DFT results

We ran DFT (LDA) on CaGeO3 perovskite (Pnma) (+1% [001] uniaxial strain, lateral dimensions fixed) and found that its theoretical E_gap is 2.1 eV.

When LaFeGe3 (I4mm) (-1.5% equibiaxial strain in (001)) is calculated with DFT-r2SCAN (remark: without LO-TO splitting), the top zone-centre optical mode is 307 1/cm.

When NaBeSb (P63/mmc) is calculated with DFT-HSE06, the ΔEf is -0.3 eV atom⁻¹.

We ran TM on TiPt2 (Immm) and found that its ΔEf is -0.9 eV atom⁻¹.

When Sc6YN7 (I4/mmm) is calculated with DFT (LDA), the near-Fermi-level density of states (DOS, window half-width ≈ 0.4 eV) is 0.046 states/eV per atom.

When Mn2FeSi3 (Cmmm) is calculated with DFT-r2SCAN, the unit-cell parameter a is 4.925 Å, the lattice parameter b is 8.378 Å, the c is 3.931 Å, the mass per unit volume is 5.118 g/cm³, the average nearest-neighbor distance ⟨dNN⟩ is 2.417 Å and the mean separation ⟨d⟩ between silicon and its 6 closest neighbors is 2.426 Å.

When LiMgRhH6 (F-43m) is calculated with r2SCAN+SOC, the ΔEf is -0.4 eV atom⁻¹.

We ran PET-OMat-S (machine-learned potential) on ordered Pb2CdSe0.5Te2.5 (P3m1) and found that its ΔEf is -0.4 eV atom⁻¹.

We ran PET-OMAD-S (machine-learned potential) on Cd3Zn3S5Se (P3m1) and found that its bulk modulus is 64 GPa.

When Lu3AlN (Pm-3m) is calculated with DFT (LDA), the ΔEf is -1.1 eV atom⁻¹.

We ran DFT-r2SCAN on ScInPbI6 (P312) and found that its ΔEf is -1.2 eV atom⁻¹.

We ran DFT-r2SCAN on Ba3Ti2SnO9 (P-3m1) and found that its theoretical Eg (direct) is 2.970 eV.

When Sr2PtH4 (I4/mmm) (-1% equibiaxial strain in (001)) is calculated with optB88-vdW, the energy relative to the unstrained structure is 0.937 meV per atom and the average in-plane stress (tensile positive) is -1.009 GPa.

When AlBN2 (P3m1) is calculated with HLE17, the theoretical E_gap is 5.3 eV.

We ran PET-MAD-S 1.6 (machine-learned potential) on NaMgAu2In2 (P-3m1) and found that its lowest q = 0 optical phonon frequency ν_opt (minus sign if imaginary) is 39.75 1/cm.

We ran DFT-HSE06 on Sr2ZrSnO6 (Pm) and found that its lowest q = 0 optical phonon frequency ν_opt (minus sign if imaginary) is 56.18 1/cm.